We ran RPBE//r²SCAN+rVV10 on the etch step CH2F2(g) → CH2F (on 1 Hf and 1 O) + F (on 1 Hf) (CH2F2 breaking its C-F bond) on adsorbate-free m-HfO$_2$($\bar{1}$11) (A = 1.31 nm² per surface cell) (remark: not checked against measurements) and found that its activation barrier (from the adsorbed state) is 1.14 eV, its transition-state energy (relative to the separated reactants) is 1.22 eV, its reverse barrier is 2.44 eV and its overall barrier (largest rise from any state to a later one) is 1.22 eV.

We ran HSE06-D3(BJ)//r²SCAN+rVV10 with a ωB97M-V cluster correction on the etch step (*Si)2SiCl2 + HCl(g) → (*Si)SiCl3 + *SiH (HCl breaking the Si-Si back bond; once the site has reacted with 1 Cl2) on mono-Cl-terminated Si(100)-(2×1) (one Cl bonded to each dimer atom) (A = 1.18 nm² per surface cell) (remark: r2SCAN+rVV10 missed its lab check on barriers; includes the strain of a crowded layer) and found that its activation barrier (from the adsorbed state) is 1.85 eV, its transition-state energy (relative to the separated reactants) is 1.68 eV, its reverse barrier is 2.94 eV and its overall barrier (largest rise from any state to a later one) is 1.85 eV.

When the reaction O-[C5H13O2Si]* + MoO2Cl2 → O-MoO2Cl* + [C5H13O2Si]Cl at a full inhibitor layer of trimethoxy(propyl)silane (bound by Si(nPr)(OMe)3 + H* → SiC5H13O2* + CH4O; 1.8 per nm²) on TiN(111) covered by a complete O layer continuing the N sublattice, with H on one third of the O atoms (slab cell with a surface area of 1.62 nm²) is calculated with rev-vdW-DF2//r²SCAN+rVV10 (remark: not checked against measurements; a surface atom is drawn up, over an unknown barrier; from a constrained structure, not a true saddle; other bonds change too; the adsorbed precursor is ionized, so this holds only at about one per cell), the activation barrier (from the adsorbed state) is 1.09 eV.

We ran r²SCAN+rVV10 on the etch step *Ga + *OH + HCl(g) → *Ga-Cl + H2O(g) (HCl turning OH into H2O) on GaN(0001) with 75% of the surface Ga atoms terminated by OH and 25% by H$_2$O (A = 1.05 nm² per surface cell) (remark: not checked against measurements; a higher saddle may lie on the way; other bonds change too; the polar slab has an unscreened field; the saddle covers only a later part of the step; the saddle may be that of another motion; the surface is metastable, as it has a lower form) and found that its activation barrier (from the start of the path) is 0.07 eV and its transition-state energy (relative to the separated reactants) is -0.57 eV.

We ran rev-vdW-DF2//r²SCAN+rVV10 on the etch step (*O)SiF3 + HF(g) + HF(g) → *OH + HF(g) + SiF4(g) (HF breaking the last Si-O back bond, with a second HF as the proton's relay; once the site has reacted with 2 HF) on amorphous SiO$_2$ slab with an areal density of 4.1 OH per nm² (Si site with initial d(Si–F) = 1.56, 1.57, 1.57 Å and d(Si–O) = 1.60 Å, 1.45 nm² supercell) (remark: r2SCAN+rVV10 missed its lab check on barriers; a higher saddle may lie on the way; one patch of a glass that a learned potential made; one site of one small amorphous model; the surface is metastable, as it has a lower form) and found that its activation barrier (from the adsorbed state) is 0.88 eV, its transition-state energy (relative to the separated reactants) is -0.02 eV and its reverse barrier (from the adsorbed products) is 0.77 eV.

We ran HSE06-D3(BJ)//r²SCAN+rVV10 on the reaction Si-H* + Ge2H6 → Si-GeH2(GeH3)* + H2 on 2×1 reconstruction of the Si$_{0.5}$Ge$_{0.5}$ (100) surface terminated with one hydrogen per dimerized atom (slab cell with a surface area of 1.22 nm²) (remark: r2SCAN+rVV10 missed its lab check on barriers; one random arrangement of the alloy) and found that its activation barrier (from the adsorbed state) is 2.15 eV and its transition-state energy (relative to the separated reactants) is 1.59 eV.

When the etch step (*N)2SiF2 + HF(g) + NH3(g) → (*N)SiF3 + *NH + NH3(g) (HF breaking the Si-N back bond, with NH3 as the proton's relay; once the site has reacted with 1 HF) on β-Si3N4(10-10) with 4.5 NH2 and 4.5 NH per nm² (1.32 nm² cell) is calculated with HSE06-D3(BJ)//r²SCAN+rVV10 (remark: r2SCAN+rVV10 missed its lab check on barriers; a higher saddle may lie on the way; a lower path may exist; the saddle covers only part of the step), the activation barrier (from the adsorbed state) is 1.17 eV, the transition-state energy (relative to the separated reactants) is -0.23 eV and the reverse barrier (from the adsorbed products) is 1.23 eV.

When the reaction Mg(C5H5)2(g) + H* → MgC5H5* + C5H6(g) (exchange with a surface group; the molecule's C atom bonds to the surface group's H atom, and the rest of the molecule stays on the surface) at a surface Ga atom on H-covered Al0.25Ga0.75N(0001) (H on three top atoms in four, 1.04 nm² cell) is calculated with HSE06-D3(BJ)//r²SCAN+rVV10 (remark: not checked against measurements; a higher saddle may lie on the way; a lower path may exist; crowded by its periodic images; one random arrangement of the alloy; other bonds change too), the activation barrier (from the start of the path) is 1.08 eV, the transition-state energy (relative to the separated reactants) is -0.37 eV and the reverse barrier (from the adsorbed products) is 0.20 eV.

We ran optB88-vdW//r²SCAN+rVV10 on the reaction AcOH → OAc* + H* (by O-H scission; AcOH = acetic acid) on a-WO$_3$ surface (4.1 OH nm⁻²) representing the native oxide of tungsten (slab cell with a surface area of 1.46 nm²) (remark: r2SCAN+rVV10 missed its lab check on barriers; a higher saddle may lie on the way; an unconfirmed saddle; one patch of a glass that a learned potential made) and found that its activation barrier (from the adsorbed state) is 0.85 eV and its transition-state energy (relative to the separated reactants) is -0.34 eV.

When the reaction AsH3(g) → AsH2* + H* (dissociative adsorption; AsH2 goes to the Ga atom and H to the Ge atom) at the two atoms of one dimer (bare Ge and bare Ga) on clean Ge(001)-2×1 (2.56 nm² cell) is calculated with rev-vdW-DF2//r²SCAN+rVV10 (remark: r2SCAN+rVV10 missed its lab check on barriers; a higher saddle may lie on the way; the adsorbed state is at another site), the activation barrier (from the adsorbed state) is 0.70 eV.

When the reaction NH2* → NH* + H* (decomposition of an adsorbed fragment; the group's H moves to a surface C atom that is two bonds from its site) at two neighbouring atoms of a step's edge (C-NH2 and bare C) on otherwise H-terminated 4H-SiC(0001) with bilayer steps (lateral cell area of 2.62 nm²) is calculated with HSE06-D3(BJ)//r²SCAN+rVV10 (remark: r2SCAN+rVV10 missed its lab check on barriers; the reference surface relaxed to a lower form), the activation barrier is 1.30 eV and the reverse barrier is 1.63 eV.

We ran RPBE//r²SCAN+rVV10 on the etch step *AlF + *N + HF(g) + H2O(g) → *AlF-F + *N-H + H2O(g) (HF splitting its H-F bond over AlF and N, with H2O as the proton's relay) on AlN(0001), with three F for every four top Al atoms (at a site with one N that starts bonded to Al at 1.91, Al at 1.93, Al at 1.94 and Al at 1.95 Å, 1.00 nm² cell) (remark: not checked against measurements; a higher saddle may lie on the way; a lower path may exist; other bonds change too; the polar slab has an unscreened field; the saddle covers only a later part of the step) and found that its activation barrier (from the adsorbed state) is 2.58 eV and its transition-state energy (relative to the separated reactants) is 0.09 eV.

We ran optB88-vdW//r²SCAN+rVV10 on the reaction SiMe2(nBu)(NMe2) → C8H20NSi* + H* (by C-H scission; SiMe2(nBu)(NMe2) = butyl(dimethylamino)dimethylsilane) on bare Cu(111) (1.48 nm² cell) (remark: r2SCAN+rVV10 missed its lab check on barriers; a lower path may exist) and found that its activation barrier (from the adsorbed state) is 1.39 eV and its transition-state energy (relative to the separated reactants) is 0.25 eV.

We ran r²SCAN+rVV10 on the reaction butanal → C4H7O* + H* (by C-H scission) on clean ruthenium (0001) surface (slab cell with a surface area of 1.01 nm²) (remark: this method missed its lab check on barriers) and found that its activation barrier (from the adsorbed state) is 0.11 eV and its transition-state energy (relative to the separated reactants) is -1.56 eV.

We ran HSE06-D3(BJ)//r²SCAN+rVV10 with a ωB97M-V cluster correction on the reaction Cl* + H* → HCl(g) (recombinative desorption) at neighbouring atoms of two dimers in one row (Ge-Cl and Ge-H) on otherwise H-covered Ge(001) with a (2×1) reconstruction (lateral cell area of 2.56 nm²) (remark: r2SCAN+rVV10 missed its lab check on barriers; no saddle was found) and found that its activation barrier is 2.46 eV.

We ran rev-vdW-DF2//r²SCAN+rVV10 on the reaction O-H* + Hf(NMe2)4 → O-Hf(NMe2)3* + HNMe2 (first ligand exchange) on hydroxylated wurtzite ZnO(0001), with 5.6 bridging OH per nm² (1.08 nm² cell) (remark: r2SCAN+rVV10 missed its lab check on barriers; the polar slab has an unscreened field) and found that its activation barrier (from the adsorbed state) is 0.18 eV, its transition-state energy (relative to the separated reactants) is -2.30 eV, its reverse barrier (from the adsorbed products) is 0.72 eV and its overall barrier (largest rise from any state to a later one, desorption included) is 0.38 eV.

We ran rev-vdW-DF2//r²SCAN+rVV10 on the reaction O-H* + SiMe3(NMe2) → O-SiMe3* + HNMe2 (SiMe3(NMe2) = (dimethylamino)trimethylsilane) on amorphous InGaZnO4 with 6.9 OH per nm² (1.16 nm² cell) (remark: r2SCAN+rVV10 missed its lab check on barriers; one patch of a glass that a learned potential made; the slab has a lower form) and found that its activation barrier (from the adsorbed state) is 0.60 eV and its transition-state energy (relative to the separated reactants) is -0.29 eV.

When the ligand transfer F* + Si(CH3)4 → CH3* + SiF(CH3)3, which hands CH3 to a top Ca atom (originally bonded to 7 F) on CaF$_2$(111) (A = 1.52 nm² per surface cell) is calculated with rev-vdW-DF2//r²SCAN+rVV10 (remark: r2SCAN+rVV10 missed its lab check on barriers; a lower path may exist), the activation barrier (from the adsorbed state) is 2.57 eV, the transition-state energy (relative to the separated reactants) is 2.30 eV, the reverse barrier (from the adsorbed products) is 1.11 eV and the overall barrier (largest rise from any state to a later one, desorption included) is 2.57 eV.

When the reaction Si2H6(g) → Si2H5* + H* (dissociative adsorption; Si2H5 goes to the P atom and H to the Si atom) at the two atoms of one dimer (bare Si and bare P) on bare silicon (001) wafer surface, 2×1 reconstructed (lateral cell area of 2.36 nm²) is calculated with r²SCAN+rVV10 (remark: this method missed its lab check on barriers), the activation barrier (from the adsorbed state) is 0.55 eV, the transition-state energy (relative to the separated reactants) is -0.01 eV, the reverse barrier is 1.61 eV and the overall barrier (largest rise from any state to a later one) is 0.55 eV.

We ran r²SCAN+rVV10 on the reaction Sn (second layer) + Si (top layer) → Sn (top layer) + Si (second layer) (direct exchange between the top two layers; the two bonded atoms swap places directly, with no adatom or vacancy to help) on chlorine-covered silicon (001)-2×1 surface with its in-plane lattice parameter changed by +1.5% (lateral cell area of 2.44 nm²) (remark: not checked against measurements) and found that its activation barrier is 3.35 eV and its reverse barrier is 3.29 eV.

We ran optB88-vdW//r²SCAN+rVV10 on the reaction Et2S → C4H9S* + H* (by C-H scission; Et2S = diethyl sulfide) on bare W(110) (1.13 nm² cell) (remark: r2SCAN+rVV10 missed its lab check on barriers) and found that its activation barrier (from the adsorbed state) is 0.74 eV and its transition-state energy (relative to the separated reactants) is -1.37 eV.

When the reaction MoCl5 → MoCl4* + Cl* on OH-terminated wz-CoO(0001), 5.7 bridge-bonded OH per nm², a model for cobalt's native oxide (slab cell with a surface area of 1.40 nm²) is calculated with HSE06-D3(BJ)//r²SCAN+rVV10 (remark: r2SCAN+rVV10 missed its lab check on barriers; a higher saddle may lie on the way; a lower path may exist; includes a rearrangement of the surface; other bonds change too), the activation barrier (from the adsorbed state) is 0.44 eV.

When the reaction HfCp(NMe2)3 → Hf(C5H5)(NMe2)2* + NMe2* (with further changes of bonds; HfCp(NMe2)3 = (cyclopentadienyl)tris(dimethylamido)hafnium) on Cu$_2$O(100) with 5.6 bridging OH/nm² (model of native copper oxide) (slab cell with a surface area of 1.43 nm²) is calculated with optB88-vdW//r²SCAN+rVV10 (remark: r2SCAN+rVV10 missed its lab check on barriers; a lower path may exist), the activation barrier (from the adsorbed state) is 0.73 eV and the transition-state energy (relative to the separated reactants) is -0.53 eV.

We ran rev-vdW-DF2 on r²SCAN+rVV10 geometries on the reaction Ca-O + H2O → Ca-OH + H-O of one molecule with one Ca-O bond in amorphous CaMgSi2O6 (at the bond with the lowest transition state found) (remark: barely checked against measurements; a learned potential made the glass; probably about 0.2 eV too low, to judge by coupled cluster on molecules; the search is unsure in glasses with a metal; the molecule may have easier ways to react) and found that its activation barrier (from the molecule's lowest state beside the bond) is 0.23 eV.